{"formula": "ScCuOS", "sg": "R3̄m, no. 166", "xc": "PBEsol", "hole effective mass (harmonic mean over directions) [m_e]": 0.738, "Voigt–Reuss–Hill shear modulus [GPa]": 58.24, "VRH Young's modulus [GPa]": 153.0, "C11 [GPa]": 203.5, "C12 [GPa]": 112.6}
{"formula": "gallium orthotantalate", "sg": "Cmmm, no. 65", "xc": "LDA", "hole effective mass (harmonic mean over directions) [m_e]": 1.615}
{"formula": "IrPt", "sg": "P4/nmm", "case": "on the lattice of FePt", "xc": "PET-OMat-S (machine-learned potential)", "remark": "without LO-TO splitting", "highest phonon wavenumber at q = 0 (without LO–TO splitting) [cm^-1]": 235}
{"formula": "Rb₆Au₄BrCl", "sg": "I4/mmm, no. 139", "xc": "HSE06", "E_form [eV per atom]": -0.78}
{"formula": "TiAuZn₂", "sg": "F4̄3m, no. 216", "xc": "r2SCAN", "density ρ [g/cm^3]": 10.16, "average nearest-neighbor distance [Å]": 2.711, "cell parameter a [Å]": 6.261, "average nearest-neighbor distance at the 8-coordinate Au site [Å]": 2.711}
{"formula": "ZrTiFe4", "sg": "F-43m", "xc": "r2SCAN+rVV10", "remark": "doubtful", "E_form [eV per atom]": -0.22}
{"formula": "RbLiMgSe₂", "sg": "I4̄m2, no. 119", "xc": "LDA", "E_form [eV per atom]": -1.32}
{"formula": "Zr₃Te₅Se", "sg": "R3, no. 146", "xc": "r2SCAN+D3(BJ)", "E_form [eV per atom]": -1.14}